DFT results

According to r²SCAN, NaCa₂Fe₃O₉ (P3̄c1) has a volume per atom of 10 Å³/atom.
At the derived from the filling of voids (a learned potential's choice of filling) level, wolframite-type MnMoO₄ shows a gravimetric capacity when filled with Li of 121 mAh/g.